Calculated properties

PET-OMat-S (machine-learned potential) predicts that Al4N2PAs in I-42m, tetragonal has an atomic volume of 15.5 Å³/atom. LDA predicts that ordered In0.25Ga0.75Sb in R3m, rhombohedral has an atomic volume of 29.3 Å³/atom.